HSE12s predicts that BaLi2SiSSe3 (#8) has a calculated band gap of 2.9 eV.
HSE06 gives the (110) surface of Mg3Zn2In (P4/mmm) (6.9 Å film) a calculated band gap of 0.0 eV.
revM11 gives Zn5S4Se (#82) a calculated band gap of 7.8 eV.
HSE06 predicts that Ti2CaSrF12 (#166) has a calculated band gap of 6.7 eV.
PBEsol gives the (110) surface plane of full-Heusler SnMnNi2 (thickness t = 8.4 Å) a calculated band gap of 0.0 eV.
HSE06 gives the (110) surface plane of Ru2V3 (#123) (thickness t = 8.4 Å) a calculated band gap of 0.0 eV.
r2SCAN gives Al8Ru5CoPt2 (#139) a calculated band gap of 0.0 eV.
HSE06 gives a (100) film of AgAlO2 (about 11 Å thick) a calculated band gap of 1.8 eV.
HSE06 predicts that In2AgAsSe2 (#119) has a calculated band gap of 0.6 eV.
PBEsol+DMFT gives BiRhBaO6 (#149) a calculated band gap of 0.0 eV.
HSE06 gives RbNaPb2SbAs (Cm) a calculated band gap of 0.5 eV.
MS0 predicts that CuAuSeS3 (#11) has a calculated band gap of 0.9 eV.